DFT results

Formula & System & Method & Cr–O(ligand) distance (mean) [Å] & Mean Cr–O(water) bond distance [Å] & Number of H-bonds donated by the solute to the outer waters & H-bond count with outer waters (solute as acceptor) \\
\hline
aqueous [Cr(NO3)2(H2O)4]⁺ & octahedral, quartet, ligand bound by 2 O; ligand, in any protonation state: nitrate & B3LYP-D4/C-PCM with 12 explicit outer waters & 2.017 & 1.988 & 6 & 4 \\